Within an index that was given by hand, AlCu2GaSe4 (space group I-4, tetragonal) (gap: HSE06, wavelength: 193, period: 100, width: 30, height: 150) (remark: with an index that was given by hand) is found to have a wire-grid polarisation extinction ratio for 193 nm light of 27.8 dB, a TM transmittance of the wire-grid polarizer at 193 nm of 28 %, a film RI at 193 nm of 2.15 and a 193 nm k value of the film of 1.82.
Within r2SCAN, the (001) surface of LiCuO (space group I4/mmm) is found to have a specific surface energy of 0.56 J/m^2.
cubic antiperovskite CMgNi3 was studied in r2SCAN, where its formation energy from the elements equals -0.11 eV per atom.
Within r2SCAN+rVV10, Ba2GeTe2Se2 (space group P21/m) is found to have a volumetric mass density of 5.32 g/cc, an E_compound − E_competing phases of -10 meV per atom and a cohesion energy of 4.14 eV per atom.